Calculated properties

- gas-phase reaction AsH2(hmds) → AsH2 + hmds, hmds: bis(trimethylsilyl)amido: PBE0-D3(BJ) As-N bond length to the leaving ligand in the reactant 1.860 Å, total Wiberg-Mayer bond order to the leaving ligand 0.92, relaxed bond force constant k_relaxed for the bond that dissociates 302 N/m, QTAIM charge of the leaving ligand in the reactant -0.48 e, vertical electronic dissociation energy (unrelaxed fragments) 301 kJ mol⁻¹
- gas-phase reaction As(NMe2)2 → As(NMe2) + NMe2: PBE0-D3(BJ) As-N bond length to the leaving ligand in the reactant 1.838 Å, total Wiberg-Mayer bond order to the leaving ligand 1.00, relaxed bond force constant k_relaxed for the bond that dissociates 282 N/m, QTAIM charge of the leaving ligand in the reactant -0.46 e, vertical electronic dissociation energy (unrelaxed fragments) 253 kJ mol⁻¹